MACE-MPA-0 (machine-learned potential) run on CuPbO₂ (#123) (remark: without LO-TO splitting) finished: top optical phonon = 453 cm⁻¹